Simulation summary

According to PBEsol, Ce3GaN in #221 has a theoretical electronic band gap of 0.0 eV. According to HSEsol, ZnPt2In in Pmm2 has a theoretical electronic band gap of 0.0 eV. According to GW (G₀W₀@r2SCAN), Cd6HfO8 in Fm-3m has a theoretical electronic band gap of 1.3 eV. According to PBEsol, PbTe in P21/m (at 1.5 GPa) has a theoretical electronic band gap of 0.6 eV. In the lab, PbTe (NaCl type, Fm-3m) at ambient pressure shows a band gap of 0.29 eV (at L). According to r2SCANh+SOC, chalcopyrite AgAlSe2 has a theoretical electronic band gap of 2.4 eV. Measurements on it find a band gap of 2.55 eV (chalcopyrite). At the sX-LDA level, NbS4Y in #13 shows a theoretical electronic band gap of 1.2 eV. According to HSE06, CaCl4CsRb in #107 (ε_biax = +2.4% in the (001) plane, all other strains zero) has a theoretical electronic band gap of 6.2 eV. According to PBEsol, CdGeNa2S4 in #82 has a theoretical electronic band gap of 2.3 eV. According to sX-LDA, CdHgZn2S4 in Cm has a theoretical electronic band gap of 1.7 eV. According to optB88-vdW, LuMoO4Cl in P-1 has a theoretical electronic band gap of 2.7 eV. According to r2SCAN, Br4Cl2InRbSn in #5 ((001)-plane biaxial strain: -2.4%) has a theoretical electronic band gap of 2.4 eV. At the r2SCAN level, α-FeSi2 (uniaxially strained by +1% along [001]) shows a theoretical electronic band gap of 0.0 eV. Experiment gives unstrained FeSi2 (β, Cmce) a band gap of 0.87 eV (pseudo-direct, approximate).